With r2SCAN meta-GGA, we obtain for a Cr substitutional on Al in alpha-alumina (R-3c, no. 167) (defect charge -1, spin magnetic moment 4 μ_B) a displacement of Cr from the lattice site of 0.09 Å.